Computed values

| formula | space group | case | theory | remark | ¹⁷O isotropic hyperfine coupling constant [MHz] | anisotropic ¹⁷O hyperfine coupling constant b (A∥ = a + 2b) [MHz] |
|---|---|---|---|---|---|---|
| monoclinic HfO2 | P21/c | Ca on Hf's site next to a vacancy of O, charge -1, spin 1/2, on the O site with 3 Hf at a mean 2.08 Å, about C1 symmetry, nucleus: O with 3 Hf at 2.04 to 2.18 Å, 3.73 Å from the atom with the most spin | r²SCAN on HSE06 geometries | in a test radical the isotropic part was over 25% off the all-electron value | -9.16 | -1.71 |